compound; symmetry; system; method; result
MoNi2Al; P4/mmm; (110) surface, 3.8 Å film; PBEsol; density of states within about 0.2 eV of the Fermi level 0.827 states/eV per atom
BaMgAg; I4/mmm; (100) surface, 7.1 Å film; N12; work function 2.5 eV
tetragonal GdCuGa3; I4mm; -; PBEsol+SOC; "density of states within about 0.2 eV of the Fermi level 0.326 states/eV per atom; largest spin moment on one atom 6.748 μB; largest orbital moment on one atom, in size 0.075 μB"
CaYCu2Ge2; P-3m1; (11-20) surface, 4.2 Å film; PET-OMAD-S (machine-learned potential); surface energy 1.2 J/m²